Simulation summary

As2Bi6SbSn3 (C2/m); MACE-MPA-0 (machine-learned potential) (remark: doubtful: the cell and its end members may not have kept one structure); mixing energy relative to SnBi2Sb and SnBi2As in the R-3m structure: 4.341 meV atom⁻¹